Calculated properties

Compound, Case, Method, Remark, Result
"m-HfO₂(001), aminated, with bridging NH₂ and bridging OH densities of 3.8 and 3.8 per nm² respectively", "band of the bend of OH bonded to two Hf (the higher in wavenumber of 2 such; 3 modes per cell) at the reacting site before the step N-H* + HfCl4 → N-HfCl3* + HCl, 1.1 nm² cell", rev-vdW-DF2, not checked against measurements, "integrated IR absorption intensity per cell, polarised along the surface normal 1.5 km/mol"
CH2C adsorbed on Al/Cu-terminated η2-CuAl(001) (axes b < c < a), -, r2SCAN+rVV10//rev-vdW-DF2, the same calculation in rev-vdW-DF2 missed its lab check, "E_f (vs. CH₄(g), H₂(g)) 3.31 eV"